DFT results

## dissociation of IrOBr₄⁻ into IrOBr₃ and Br⁻ in the gas phase
ωB97M-V//ωB97X-D3(BJ) results
remark: not checked against measurements
fragmentation energy at 0 K: 2.13 eV